adsorbed nickel cluster of 6 atoms on clean monoclinic HfO₂(1̄11), energetically preferred flat adsorption geometry by r2SCAN+rVV10 (remark: the flat form isn't level) -> closest Ni···Ni contact within the cluster 2.29 Å, shortest distance to a surface O atom 1.90 Å, cluster net charge from Bader analysis 0.34 e, Σm_Hirshfeld over the cluster atoms (spin only) 5.9 μ_B, adhesion energy from a single-point free-cluster reference at the supported geometry (positive if bound) 7.26 eV